## BiGa3(BO3)4 in R32, rhombohedral
DFT (r2SCAN) results
high-frequency edge of the phonon DOS: 1428 cm⁻¹
ωLO,max at Γ: 1428 cm⁻¹
first moment of the normalized phonon density of states: 531 cm⁻¹
Debye temperature θD from the average phonon frequency: 1018 K
maximum phonon gap width Δω_max: 188 cm⁻¹
ZPE: 98.7 meV atom⁻¹